Within r2SCAN molecular dynamics, one impact of a neutral 50 eV Ar atom on α-quartz SiO$_2$(0001) (9.7 geminal silanols per nm²) with 6.3 OH per nm² replaced by F (incident along the normal, aimed at a point 0.1 Å from the highest Si atom, on a line that passes 1.10 Å from F 0.1 Å above the top and 1.50 Å from O 0.4 Å below the top, slab at 0 K, depths below the host's highest atom, negative above it) (remark: one trajectory, not a mean) is found to have a projectile depth d(t = 27.9 fs) of -0.07 Å, a projectile depth d(t = 47 fs) of -0.14 Å, a projectile depth d(t = 68 fs) of -0.50 Å, a projectile depth d(t = 92 fs) of -1.00 Å, a projectile depth d(t = 141.5 fs) of -2.13 Å and a projectile depth d(t = 165.5 fs) of -2.69 Å.
One impact of a neutral 25 eV Xe atom on bare Cu(111) (incident along the normal, aimed at a point 0.1 Å from the highest Cu atom, on a line that passes 0.10 Å from Cu at the top and 1.36 Å from Cu 2.1 Å below the top, slab at 0 K, depths below the host's highest atom, negative above it) was studied in r2SCAN molecular dynamics (remark: one trajectory, not a mean), where its projectile depth d(t = 64.8 fs) equals -1.16 Å, its projectile depth d(t = 105 fs) equals -0.75 Å, its projectile depth d(t = 236.6 fs) equals -1.21 Å, its projectile depth d(t = 356.1 fs) equals -3.07 Å, its projectile depth d(t = 430.3 fs) equals -4.37 Å and its projectile depth d(t = 538 fs) equals -6.21 Å.
Within r2SCAN molecular dynamics, one impact of a neutral 25 eV Ar atom on clean TiN(100) (normal incidence, aimed 0.1 Å from the highest Ti atom, along a line passing 0.10 Å from Ti 0.2 Å below the top and 0.10 Å from N 2.2 Å below the top, slab at 0 K, depths measured down from the host's highest atom, negative above it) (remark: one trajectory, not a mean) is found to have a projectile depth d(t = 1.2 fs) of -4.07 Å, a projectile depth d(t = 7.1 fs) of -3.42 Å, a projectile depth d(t = 13 fs) of -2.77 Å, a projectile depth d(t = 18.9 fs) of -2.12 Å, a projectile depth d(t = 25.2 fs) of -1.48 Å and a projectile depth d(t = 29.9 fs) of -1.18 Å.
Within r2SCAN molecular dynamics, one impact of a neutral 75 eV Ar atom on clean Si(100)-p(2×2) with buckled dimers (θ$_i$ = 0°, aim point 0.1 Å off the centre of the largest gap between the top atoms, impact parameters 2.00 Å to Si (1.4 Å below the top) and 0.10 Å to Si (2.7 Å below the top), T = 0 K, at the instant of maximum force on the projectile) (remark: the slab is thin for this impact; one trajectory, not a mean) is found to have a projectile depth coordinate measured from the host's highest atom (positive into the solid) of 1.67 Å.
One impact of a neutral 25 eV Ar atom on bare MgO(100) (incident along the normal, aimed at a point 0.1 Å from the highest atom, which is O, on a line that passes 0.09 Å from O at the top and 0.10 Å from Mg 2.1 Å below the top, slab at 0 K, depths below the host's highest atom, negative above it) was studied in r2SCAN molecular dynamics (remark: one trajectory, not a mean), where its projectile depth d(t = 59.8 fs) equals -0.98 Å, its projectile depth d(t = 81.1 fs) equals -1.62 Å, its projectile depth d(t = 98.6 fs) equals -2.22 Å, its projectile depth d(t = 116.4 fs) equals -2.87 Å, its projectile depth d(t = 131.4 fs) equals -3.46 Å and its projectile depth d(t = 146.4 fs) equals -4.07 Å.
Within r2SCAN molecular dynamics, one impact of a neutral 50 eV Ar atom on monoclinic HfO$_2$($\bar{1}$11) after chlorination, with terminal and bridging Cl densities of 2.3 and 6.9 per nm² (projectile launched perpendicular to the surface, aimed to miss chlorine at height 1.1 Å by 0.48 Å and hafnium at depth 0.6 Å by 1.72 Å, 0 K substrate, negative depths lie above the highest host atom) (remark: one trajectory, not a mean) is found to have a projectile depth d(t = 0.8 fs) of -4.77 Å, a projectile depth d(t = 5 fs) of -4.12 Å, a projectile depth d(t = 9.2 fs) of -3.47 Å, a projectile depth d(t = 13.5 fs) of -2.82 Å, a projectile depth d(t = 18.6 fs) of -2.20 Å and a projectile depth d(t = 27.7 fs) of -1.71 Å.